* low-density a-InGaZnO4 (ρ = 4.75 g/cm³), In atom (bonded to 5 O and 1 H; to 6 O without the defect; 1.94 Å from the defect) at an O vacancy holding two H (charge +2; as one H on metal and a hydroxyl; the missing O was bonded to 1 In and 3 Zn; nearest metals Zn at 1.9 Å, In at 1.9 Å, Zn at 2.0 Å, Zn at 3.1 Å and Zn at 3.2 Å): r²SCAN (remark: such values missed their lab check, which had only other elements; a learned potential made the glass) ¹¹⁵In NQCC (C_Q) 85 MHz, electric field gradient asymmetry parameter 0.71
* amorphous In-Zn oxide (In:Zn = 1:5), In atom (bonded to 5 O at 2.08 to 2.22 Å), defect-free, quenched sample 1: r²SCAN (remark: such values missed their lab check, which had only other elements; a learned potential made the glass) ¹¹⁵In NQCC (C_Q) 288 MHz, electric field gradient asymmetry parameter 0.33
* amorphous In-Zn-O with In:Zn = 1:1, In atom (bonded to 5 O; 3.33 Å from the defect) at interstitial H (charge +1; as a hydroxyl; nearest metals Zn at 2.5 Å, Zn at 2.5 Å, In at 2.8 Å, In at 2.9 Å and In at 3.1 Å): r²SCAN (remark: such values missed their lab check, which had only other elements; a learned potential made the glass) ¹¹⁵In NQCC (C_Q) 173 MHz, electric field gradient asymmetry parameter 0.41
* amorphous In-Ga-O with In:Ga = 3:1, In atom (bonded to 5 O; 2.78 Å from the defect) at interstitial H (charge -1; as a hydroxyl; nearest metals In at 2.6 Å, Ga at 2.6 Å, In at 2.8 Å, In at 2.8 Å and In at 3.1 Å): LAK on r²SCAN geometries (remark: such values missed their lab check, which had only other elements; a learned potential made the glass; it may ionize in a larger cell; metals trap two of the electrons, and in HSE06 such forms are almost never as stable as charge +1; includes a lasting rearrangement of the glass; the sign means little, as η is near 1) ¹¹⁵In NQCC (C_Q) 140 MHz